DFT results

We ran r²SCAN+rVV10 on C13H22O [P21, #4] and found that its splitting of the top two valence bands is 0.00 eV. We ran r²SCAN on CuScOSe [P2221, #17] and found that its splitting of the top two valence bands is 0.00 eV. We ran r²SCAN+rVV10 on C17H17ClIN3O [Cc] and found that its splitting of the top two valence bands is 0.00 eV. We ran r²SCAN on Ra3Cu2H8 [R-3m, #166] and found that its splitting of the top two valence bands is 0.44 eV. We ran r²SCAN+rVV10 on KAg3HfS4 [P-43m] and found that its splitting of the top two valence bands is 0.00 eV. When Ba9Sc2Si6O24 [R-3] is calculated with r²SCAN, the splitting of the top two valence bands is 0.00 eV. We ran r²SCAN+rVV10 on C6H8Br2HgN2 [P-1, #2] and found that its splitting of the top two valence bands is 0.02 eV. When orthorhombic Pb2MgWO6 is calculated with r²SCAN, the splitting of the top two valence bands is 0.24 eV. We ran r²SCAN+rVV10 on C4H12N6 [P21/c, #14] and found that its splitting of the top two valence bands is 0.00 eV. When Tl6Ge2O7 [P-3] is calculated with r²SCAN, the splitting of the top two valence bands is 0.43 eV. We ran r²SCAN+rVV10 on Li3VS4 [P-43m] and found that its splitting of the top two valence bands is 0.01 eV. We ran r²SCAN+rVV10 on Mo2Te3Se [P3m1, #156] and found that its splitting of the top two valence bands is 0.39 eV. When Ag2S [P4/nmm, #129] is calculated with r²SCAN+rVV10, the splitting of the top two valence bands is 0.00 eV. We ran r²SCAN+rVV10 on K2SiAs2 [Ibam] and found that its splitting of the top two valence bands is 0.74 eV. When MoO(P2O7) [Pnma, #62] is calculated with r²SCAN, the splitting of the top two valence bands is 0.00 eV. When Na2MgSiSe4 [I-4] is calculated with r²SCAN+rVV10, the splitting of the top two valence bands is 0.00 eV. When Rb3HSe2O8 [C2/c, #15] is calculated with r²SCAN, the splitting of the top two valence bands is 0.00 eV. When CsInGeCl6 [P312, #149] is calculated with r²SCAN+rVV10, the splitting of the top two valence bands is 1.32 eV. We ran r²SCAN+rVV10 on AgC6F5 [Cmcm, #63] and found that its splitting of the top two valence bands is 0.41 eV. When NaCaNbO4 [Cmcm, #63] is calculated with r²SCAN, the splitting of the top two valence bands is 0.21 eV. We ran r²SCAN+rVV10 on C14H10N2OS [Pc] and found that its splitting of the top two valence bands is 0.02 eV. When C12H8CuN5S2 [P-1, #2] is calculated with r²SCAN+rVV10, the splitting of the top two valence bands is 0.04 eV. We ran r²SCAN on Sr3Sn2S7 [Pbam, #55] and found that its splitting of the top two valence bands is 0.00 eV. When AgMg2InSe4 [I-42m] is calculated with r²SCAN+rVV10, the splitting of the top two valence bands is 0.00 eV. We ran r²SCAN+rVV10 on C7H16N2O4 [P21, #4] and found that its splitting of the top two valence bands is 0.00 eV. When CaHfGe2O7 [C2, #5] is calculated with r²SCAN, the splitting of the top two valence bands is 0.16 eV. We ran r²SCAN on Ca2P2O7 [P21/c] and found that its splitting of the top two valence bands is 0.00 eV. When Pb2In(PO4)(P2O7) [P21/c, #14] is calculated with r²SCAN, the splitting of the top two valence bands is 0.00 eV. We ran r²SCAN on Cu2InAlSe4 [I-4] and found that its splitting of the top two valence bands is 0.00 eV. We ran r²SCAN on Pb2O3 [Pmn21, #31] and found that its splitting of the top two valence bands is 0.00 eV. We ran r²SCAN on DyHoO2Te [P21/m, #11] and found that its splitting of the top two valence bands is 0.24 eV. We ran r²SCAN+rVV10 on C9H7NS [P212121, #19] and found that its splitting of the top two valence bands is 0.00 eV.